Simulation summary

reaction Ru(PhEt)(chd)* → Ru(cyclo[C(CHCH3)CHCHCHCHCH])(chd)* + H* on Ru(10-11), PhEt: ethylbenzene, chd: 1,3-cyclohexadiene
functional: harmonic transition-state theory on r²SCAN+rVV10//rev-vdW-DF2
remark: the same calculation in rev-vdW-DF2 missed its lab check on barriers
log10(k1/s⁻¹), forward step, T = 200 °C: 11.1
log10(k1/s⁻¹), forward step, T = 300 °C: 11.5
log10(k1/s⁻¹), forward step, T = 400 °C: 11.7
common logarithm of the rate constant of the back reaction in s⁻¹ per site, at 300 °C and unit coverages: -22.9
log10 of the probability of reaction per surface impingement from the gas at 300 °C: 0.0

the reaction cyclo[C(CHCH2)CHCHCHCHCH]* + O* → cyclo[C(CHCH)CHCHCHCHCH]* + OH* on Mo(321)
functional: harmonic transition-state theory on rev-vdW-DF2
remark: this method missed its lab check on barriers
log10(kf/s⁻¹) at 200 °C, per site at unit coverages: -0.9
log10(kf/s⁻¹) at 300 °C, per site at unit coverages: 1.6
log10(kf/s⁻¹) at 400 °C, per site at unit coverages: 3.3
common logarithm of the rate constant of the back reaction in s⁻¹ per site, at 300 °C and unit coverages: 5.4

cyclo[C(CHCH2)CHCHCHCH]* + * → cyclo[C(CHCH)CHCHCHCH]* + H* over Rh(111)
functional: harmonic transition-state theory on rev-vdW-DF2
remark: this method missed its lab check on barriers
log10(k1/s⁻¹), forward step, T = 200 °C: 8.7
log10(k1/s⁻¹), forward step, T = 300 °C: 9.5
log10(k1/s⁻¹), forward step, T = 400 °C: 10.0
common logarithm of the rate constant of the back reaction in s⁻¹ per site, at 300 °C and unit coverages: 8.3